Simulation summary

Co-Zn compound CoZn3 (space group P63/mmc), (10-10)-oriented surface
functional: DFT-r2SCAN
surface energy: 1.1 J/m2

strontium orthostannate (110) surface (space group P42/ncm)
functional: DFT-r2SCAN
surface energy: 1.1 J/m2

epsilon-Ag3Sn (001) surface (space group Pmmn)
functional: DFT-r2SCAN
work function: 4.3 eV

MgMo2O4 (space group I-4m2)
functional: DFT-r2SCAN
density: 6.23 g/cm³
energy above competing phases: 154 meV/atom
cohesive energy: 5.58 eV/atom

scandium zirconium nitride ScZr5N6 (space group C2/m)
functional: DFT-r2SCAN
calculated band gap: 0.0 eV

ferropseudobrookite (iron dititanate)
functional: r2SCAN+U
bulk modulus: 185 GPa

(NH4)2Ni(H2P2O7)2·2H2O (space group P-1)
functional: r2SCAN+U+rVV10
density: 2.28 g/cm³
energy above competing phases: -2 meV/atom

Mn-Fe-Al compound Mn2Fe5Al (space group P4/mmm), double counting: fixed, bands: pbesol, kelvin: 600
functional: PBEsol+DMFT at 600 K with a fixed double counting
magnetic ions' share of the states at the poorer edge of the gap by DMFT, taken as 0 if there is no gap or a wide band sets it: 0.00 %
mean lasting moment of the Mn atoms by DMFT: 2.29 μB